Crystal & Space group & Case & Theory & Result \\
\hline
ordered In0.875Al0.125P & R3m, No. 160 & - & DFT-PBEsol & lowest optical phonon at the zone centre (negative if imaginary) 27.88 cm⁻¹ \\
SrCaPb2TeS3 & Pm & - & DFT-r2SCAN & lowest optical phonon at the zone centre (negative if imaginary) 26.25 cm⁻¹; mean electronic relative permittivity 7.119; long-wavelength refractive index (mean over directions) 2.668 \\
Ta-W compound TaW5 & Cmmm, No. 65 & P = 1.5 GPa & DFT-PBEsol & lowest optical phonon at the zone centre (negative if imaginary) 150.1 cm⁻¹ \\
Sc2SnSe (scandium tin selenide) & R-3m, No. 166 & in the unit cell of Sc2GeSe & DFT-PBEsol & lowest optical phonon at the zone centre (negative if imaginary) 155.8 cm⁻¹ \\